{"compound": "Cu on Pd(100) (substrate temperature 300 K, deposition rate 0.01 ML/s)", "method": "PBE barriers and bonds in kinetic Monte Carlo", "log10 of the islands per cm²": 13.20, "seed left bare at 1 ML [%]": 0.376}
{"compound": "Au deposited at 470 K and 100 ML/s on Pd(100) under −2% strain", "method": "PBE barriers and bonds in kinetic Monte Carlo", "log10 of the islands per cm²": 12.61, "seed left bare at 1 ML [%]": 4.76}